formula	space group	functional	result
MgGa2Ge	P4/mmm	WC	computed energy gap 0.0 eV
In<sub>4</sub>NP<sub>2</sub>As	P3m1, no. 156	HSE06	V/N 24 Å3/atom
BaSr<sub>2</sub>Cd<sub>2</sub>O<sub>5</sub> (barium strontium cadmium oxide)	C2/m, no. 12	LDA	V/N 15 Å3/atom
Pt<sub>3</sub>C (platinum carbide)	R-3c, no. 167	PBEsol	enthalpy of formation 0.4 eV atom⁻¹